{"compound": "Pb3S4SeSn2", "space_group": "R3m", "system": "(0001)-plane biaxial strain: -1.6%", "method": "r2SCAN", "lattice parameter a [Å]": 4.135, "mass density [g/cm^3]": 6.837, "average nearest-neighbor distance [Å]": 2.937, "minimum distance from S to its nearest neighbors [Å]": 2.900, "distance from S to its farthest first-shell neighbor [Å]": 2.976, "lattice strain Δd/d0 of the (0001) planes [%]": 1.784}
{"compound": "Ge2Hg2Sr", "space_group": "I4/mmm", "system": "same cell size and shape as SrHg2In2", "method": "PET-OMAD-S (machine-learned potential)", "remark": "without LO-TO splitting", "top zone-centre optical mode [1/cm]": 111}